{"formula": "Pbcn Hf0.5Zr0.5O2 (010) slab in vacuum (8 cation layers)", "case": "hkl relative to a 4.9 Å × 5.7 Å × 5.2 Å cell, alternating Hf and Zr cation planes, unpassivated", "xc": "r2SCAN+rVV10", "remark": "not checked against measurements", "effective co-ordination number of cation layer 7, counting inwards from the face whose vacuum level is higher": 5.7, "effective co-ordination number of cation layer 8, counting inwards from the face whose vacuum level is higher": 4.7}
{"formula": "otherwise clean Si(001)-(2×1) with one subsurface Ge atom directly below the reaction site", "case": "reaction H* + H* → H2(g) (recombinative desorption) at the two atoms of one dimer (Si-H and Si-H), periodic surface cell, 2.36 nm²", "xc": "RPBE//r2SCAN+rVV10", "remark": "not checked against measurements", "energy change of reaction, final state = separated products [eV]": 1.65, "reaction energy, final state = products on the surface before desorption [eV]": 1.68, "desorption energy of the gaseous product [eV]": -0.02}